hexagonal indium(III) nitride, K in an interstitial position; r2SCAN with HSE06 band edges + a hydrogenic model with r2SCAN's band mass (remark: an unsure finite-size correction; a lower state may be missing; this method missed its lab check); (+/0) CTL above the VBM: 0.67 eV; (+/0) CTL below the CBM: 0.01 eV
β-gallium(III) oxide (C2/m, No. 12), Ca substitutional on Ga paired with a Li substitutional on Ga, charge 0, spin 1/2, on the Ga site with 4 O at a mean 1.84 Å and the Ga site with 6 O at a mean 2.00 Å, about C1 symmetry, nucleus: Ga with 5 O at 1.87 to 2.04 Å, 3.95 Å from the atom with the most spin; DFT-HSE06; CQ(⁶⁹Ga): 28.3 MHz; asymmetry of the EFG tensor: 0.33; spin-up minus spin-down electron count in the atom's Voronoi cell: 0.001 electrons
the aqueous cleavage of the Ti-O bond of Ti(OH)3-OTi(OH)3 (a cluster model of TiO2) by acid hydrolysis with H3O⁺, 2 further explicit waters, etchant at 1 mol/L, hydrolysis; ωB97M-V/SMD//B3LYP-D4 (remark: this method missed its lab check; the change with temperature is unreliable; the metal has fewer neighbors than in many solids, so may react far more easily than its film; the metal may hold too few waters; ωB97M-V's barriers on metals are below measured ones; forms with a further bridge, which can be much lower, were left out); ΔG‡ at 80 °C (maximum rise in G from the reactants or any prior minimum): 32.1 kJ/mol; log10 of the reaction rate per bond in 1/s from the Eyring equation at 80 °C with 1 M etchant: 8.1; ΔG‡ at 160 °C (maximum rise in G from the reactants or any prior minimum): 32.5 kJ/mol; log10 of the reaction rate per bond in 1/s from the Eyring equation at 160 °C with 1 M etchant: 9.0
amorphous InGaO_x (In/Ga = 2/1), In atom (bonded to 6 O; 3.72 Å from the defect) at an O vacancy (charge +2; the missing O was bonded to 2 In and 1 Ga; nearest metals Ga at 1.9 Å, In at 2.5 Å, In at 2.8 Å, In at 3.2 Å and In at 3.6 Å); HSE06 on r2SCAN geometries (remark: such values missed their lab check, which had only other elements; a learned potential made the glass; includes a lasting rearrangement of the glass); QCC C_Q for In-115: -162 MHz